We ran r²SCAN on the interface between crystalline NiPt and a-HfO2, with 4.5 O/nm² at the interface (remark: a learned potential made the glass) and found that its separated-electrode WF is 6.149 eV and its unrelaxed Wad is 1.764 J/m².

When the interface between Ni3Os and a-ZrO2 is calculated with r²SCAN (remark: a learned potential made the glass), the separated-electrode WF is 4.342 eV and the unrelaxed Wad is 2.042 J/m².

We ran r²SCAN on the interface between In3Pd and a-ZrO2 (remark: a learned potential made the glass) and found that its separated-electrode WF is 4.001 eV and its unrelaxed Wad is 0.469 J/m².

When the interface between CdMo and a-ZrO2 is calculated with r²SCAN (remark: a learned potential made the glass), the separated-electrode WF is 3.843 eV and the unrelaxed Wad is 0.788 J/m².